compound; case; theory; remark; system potential energy measured from that of the unperturbed target and the free projectile [eV]
SiO₂ α-quartz (0001) with 9.7 Q2 (geminal) silanols per nm²; one impact of a neutral 25 eV Ar atom, 0 K slab, normal-incidence trajectory whose line lies 1.53 Å from O at the top and 1.77 Å from H 0.1 Å under the top, taken at the projectile's force maximum; PBEsol on r²SCAN geometries; "not checked against measurements; one trajectory, not a mean"; 9.62
Br-terminated Si(100)-(2×1) (one Br per dimer atom); one impact of a neutral 5 eV F atom, θi = 0°, b = 0.93 Å from Br at +2.1 Å and 0.70 Å from Si at 0 Å relative to the top, T_slab = 0 K, at max force on the projectile; RPBE on r²SCAN geometries; "not checked against measurements; one trajectory, not a mean"; 2.50